Q: What does r²SCAN+rVV10 give for the rhombohedral NaErS<sub>2</sub>(0001)/orthorhombic SrZnO<sub>2</sub>(001) interface?
A: The work of separation (WoS) is 0.599 J/m², the d<sub>min</sub> (film–substrate) is 2.15 angstrom and the dipole potential step across the interface is -0.807 eV.

Q: What does r²SCAN+rVV10 give for the cubic Cu<sub>3</sub>Au(100)/olivine-type BeAl<sub>2</sub>O<sub>4</sub>(101) interface, fit 2?
A: The d<sub>min</sub> (film–substrate) is 1.92 angstrom and the dipole potential step across the interface is 0.586 eV.

Q: What does r²SCAN+rVV10 with HSE06 band edges give for the Bi(0001)/1L ZrS<sub>2</sub> contact (remark: this method failed a lab check: a barrier's change between two contacts, against spectra)?
A: The barrier height Φ<sub>Bn</sub> is 0.247 eV and the barrier height Φ<sub>Bp</sub> is 1.74 eV.

Q: What does r²SCAN+rVV10 give for the fcc Pt(100)/cubic TmMg(100) interface?
A: The work of separation (WoS) is 5.35 J/m², the d<sub>min</sub> (film–substrate) is 2.49 angstrom and the contact potential difference is 2.69 eV.